Calculated properties

Crystal; Space group; Functional; Crystallographic density D_x [g/cc]; Energy above the convex hull of competing phases [meV atom⁻¹]
CuZnVO4; Imma; r²SCAN+U; 5.50; 52